Computed values

beta-Si3N4 in P63/m, #176, Ir at the Si position, net spin moment: 0 μB for charge -3, 1 μB for charge -4 by HSE (remark: an unsure charge correction; such values missed their lab check) -> relaxation energy in charge state -3, from the equilibrium geometry of charge state -4 1.16 eV, Huang–Rhys factor S for relaxation in charge state -3 from the geometry of charge state -4 38, effective mode energy in charge state -3, one-dimensional -3/-4 configuration coordinate 26 meV, relaxation energy in charge state -4, from the equilibrium geometry of charge state -3 1.11 eV, Huang–Rhys factor S for relaxation in charge state -4 from the geometry of charge state -3 35, effective mode energy in charge state -4, one-dimensional -3/-4 configuration coordinate 27 meV